- amorphous SiO2 surface with 4.1 fluorine atoms per square nanometer, etch step (*O)SiF3 + HF(g) + H2O(g) → *OH + H2O(g) + SiF4(g) (HF breaking the last Si-O back bond, with H2O as the proton's relay; once the site has reacted with 2 HF), at the Si atom initially coordinated to three F at 1.56, 1.57 and 1.57 Å and one O at 1.60 Å, breaking the 1.60 Å bond, 1.45 nm² supercell: r2SCAN+rVV10 (remark: one patch of a glass that a learned potential made; one site of one small amorphous model; the surface is metastable, as it has a lower form) zero-point correction to the co-adsorption energy of both molecules before reaction 0.19 eV, zero-point correction to the reaction energy (from the separated reactants to the separated products) 0.07 eV
- gaseous InCl2(dmae), name: dichloro(2-dimethylaminoethoxo)indium: G0W0@ωB97X-D3(BJ)//ωB97X-D3(BJ) (remark: not checked against measurements) binding energy of occupied level 14 (counted from the highest, with levels of like energy grouped) 15.4 eV, binding energy of occupied level 15 (counted from the highest, with levels of like energy grouped) 15.9 eV, binding energy of occupied level 16 (counted from the highest, with levels of like energy grouped) 16.9 eV, binding energy of occupied level 17 (counted from the highest, with levels of like energy grouped) 17.7 eV, binding energy of occupied level 18 (counted from the highest, with levels of like energy grouped) 20.0 eV, binding energy of occupied level 19 (counted from the highest, with levels of like energy grouped) 21.9 eV
- Ti diffusion along the (10-13)[1-210] symmetric tilt grain boundary in hcp Ru: r2SCAN (remark: this method missed its lab check) migration barrier of the pair of substitutional Ti and a vacancy on Ru sites (along [1-210]) 1.32 eV, migration barrier of the pair of substitutional Ti and a vacancy on Ru sites (along [30-3-2]) 2.91 eV
- Hf0.5Zr0.5O2 (polar orthorhombic Pca2₁) doped with Er on 6.25% of the cation sublattice and charge-balanced by vacancies on 1.56% of O sites, film orientation (001), biaxial strain +2%, one Hf15Zr15Er2O63 SQS, switching path: uniform, via Pbcm, oxygen through the cation planes: LDA (remark: the same calculation in r2SCAN+rVV10 missed its lab check; real films switch at far lower fields) intrinsic coercive field from the path's steepest slope (forward) 16.6 MV/cm, intrinsic coercive field from the path's steepest slope (backward) 15.5 MV/cm